Simulation summary

compound & symmetry & system & functional & remark & result \\
\hline
MgZnO2 & Pmc2_1, orthorhombic & Ta atom occupying a Zn lattice site (Ta_Zn), an ordered alloy & r2SCAN with HSE06 band edges & a further charge may be stable; a lower state may be missing & highest stable charge 3 e \\
ZrSiO4 & I41/amd & Pd on Zr's site & r2SCAN with HSE06 band edges & a further charge may be stable & highest stable charge 0.00 e; lowest stable charge -3 e \\
alpha-AlF3 & R-3c & Bi on Al's site & r2SCAN with HSE06 band edges & the carriers may be the host's own; a charge may not be stable & highest stable charge 2 e \\
Zn4SeS3 & P-43m, cubic & Cr atom occupying a Zn lattice site (Cr_Zn), an ordered alloy & DD-RSH-CAM & this method missed its lab check & highest stable charge 1 e; lowest stable charge -1 e \\
GeSi3 & P-4m2 & Ni on Si's site, an ordered alloy, on the 1c site with 4 Si neighbours at a mean 2.36 Å & HSE06 & a charge may not be stable; this method missed its lab check & highest stable charge 1 e \\
tetragonal BaTiO3 & - & vanadium atom occupying a Ti lattice site & DD-RSH-CAM & the perfect host is probably unstable at 0 K; a charge may not be stable; this method missed its lab check & highest stable charge 1 e; lowest stable charge -3 e \\
Si2CN4 & Aea2 & Ag on C's site & DD-RSH-CAM & a further charge may be stable & highest stable charge 1 e; lowest stable charge -3 e \\
Al8SbAs7 & F-43m & Re on Al's site, an ordered alloy, on the 16e site with 3 As + 1 Sb neighbours at a mean 2.49 Å & DD-RSH-CAM & a charge may not be stable & highest stable charge 2 e; lowest stable charge -1 e \\